Computed values

scheelite-type NaLaMo₂O₈ (I-4, tetragonal) was studied in r²SCAN, where its shortest Mo–O bond length equals 1.77 angstrom, its shortest La–O bond length equals 2.49 angstrom and its shortest Na–O bond length equals 2.52 angstrom.
Within r²SCAN, cubic Ba₂SmRuO₆ (Fm-3m, cubic) is found to have a shortest Ru–O bond length of 1.95 angstrom, a shortest Sm–O bond length of 2.27 angstrom and a shortest Ba–O bond length of 2.99 angstrom.
Within r²SCAN+rVV10, Ag2NpSe3 (P31m) is found to have a shortest Ag–Se bond length of 2.58 angstrom and a shortest Np–Se bond length of 2.81 angstrom.
Within r²SCAN+rVV10, monoclinic C₁₀H₈N₄O₁₄SYb₂ (C2/c, monoclinic) is found to have a shortest O–H bond length of 0.97 angstrom, a shortest N–H bond length of 1.02 angstrom, a shortest C–H bond length of 1.08 angstrom, a shortest C–O bond length of 1.25 angstrom, a shortest C–N bond length of 1.32 angstrom and a shortest O–S bond length of 1.48 angstrom.
LiFe2Cl6 (C2) was studied in r²SCAN+U+rVV10, where its shortest Fe–Cl bond length equals 2.18 angstrom and its shortest Li–Cl bond length equals 2.44 angstrom.
Eu3Rh (Pnma) was studied in r²SCAN, where its shortest Eu–Rh bond length equals 2.86 angstrom.
TlLa2InO6 (P21/c) was studied in r²SCAN, where its shortest In–O bond length equals 2.15 angstrom, its shortest Tl–O bond length equals 2.25 angstrom and its shortest La–O bond length equals 2.37 angstrom.
Within r²SCAN, monoclinic Ce₃Hf₂ZrP₆ (C2/m, monoclinic) is found to have a shortest Hf–P bond length of 2.66 angstrom, a shortest Zr–P bond length of 2.69 angstrom and a shortest Ce–P bond length of 2.87 angstrom.
Within r²SCAN+rVV10, triclinic C₃H₁₀N₁₀O (P-1, triclinic) is found to have a shortest H–N bond length of 1.01 angstrom, a shortest C–H bond length of 1.09 angstrom, a shortest O–N bond length of 1.27 angstrom, a first-neighbor distance r(N–N) of 1.28 angstrom and a shortest C–N bond length of 1.32 angstrom.
Sn(SO4)2 (C2/m) was studied in r²SCAN+rVV10, where its shortest S–O bond length equals 1.42 angstrom and its shortest Sn–O bond length equals 2.04 angstrom.
Within r²SCAN+rVV10, monoclinic HgZrI₄ (C2/c, monoclinic) is found to have a shortest Zr–I bond length of 2.72 angstrom and a shortest Hg–I bond length of 3.73 angstrom.
Within r²SCAN, tetragonal K₃GeF₇ (P4/mbm, tetragonal) is found to have a shortest Ge–F bond length of 1.80 angstrom and a shortest K–F bond length of 2.62 angstrom.
Rh2AuGe4 (R-3m) was studied in r²SCAN, where its shortest Rh–Ge bond length equals 2.49 angstrom and its shortest Rh–Au bond length equals 2.72 angstrom.
Within r²SCAN, tetragonal MgAu₅Bi (P4/mmm, tetragonal) is found to have a first-neighbor distance r(Au–Au) of 2.86 angstrom, a shortest Mg–Au bond length of 2.86 angstrom and a shortest Au–Bi bond length of 3.04 angstrom.
tetragonal LaSc₅Ru₄ (P4/mmm, tetragonal) was studied in r²SCAN, where its shortest Sc–Ru bond length equals 2.69 angstrom and its first-neighbor distance r(La–La) equals 3.23 angstrom.
Within r²SCAN, Mn5Fe (Cmmm) is found to have a shortest Mn–Fe bond length of 2.54 angstrom and a first-neighbor distance r(Mn–Mn) of 2.55 angstrom.
orthorhombic BaCuO₂Br (Cmcm, orthorhombic) was studied in r²SCAN, where its shortest Cu–O bond length equals 1.82 angstrom, its shortest Ba–O bond length equals 2.74 angstrom and its shortest Ba–Br bond length equals 3.31 angstrom.
triclinic PuS₂O₉ (P-1, triclinic) was studied in r²SCAN+U, where its shortest S–O bond length equals 1.42 angstrom and its shortest Pu–O bond length equals 1.72 angstrom.
tetragonal Zr₃Pt₂ (P4/mbm, tetragonal) was studied in r²SCAN, where its shortest Zr–Pt bond length equals 2.76 angstrom.
SrPb3F8 (I4/mmm) was studied in r²SCAN, where its shortest Sr–F bond length equals 2.52 angstrom and its shortest Pb–F bond length equals 2.56 angstrom.
Ba2PrRuO6 (Fm-3m) was studied in r²SCAN, where its shortest Ru–O bond length equals 1.95 angstrom, its shortest Pr–O bond length equals 2.33 angstrom and its shortest Ba–O bond length equals 3.03 angstrom.
tetragonal CoFeAlO₄ (P4₁, tetragonal) was studied in r²SCAN+U, where its shortest Al–O bond length equals 1.79 angstrom, its shortest Fe–O bond length equals 2.00 angstrom and its shortest Co–O bond length equals 2.07 angstrom.
CaPdAuBi (F-43m) was studied in r²SCAN, where its shortest Ca–Au bond length equals 3.04 angstrom, its shortest Ca–Pd bond length equals 3.04 angstrom and its shortest Pd–Bi bond length equals 3.04 angstrom.
Within r²SCAN, monoclinic KAgBeF₅ (C2/c, monoclinic) is found to have a shortest Be–F bond length of 1.53 angstrom, a shortest Ag–F bond length of 2.03 angstrom and a shortest K–F bond length of 2.56 angstrom.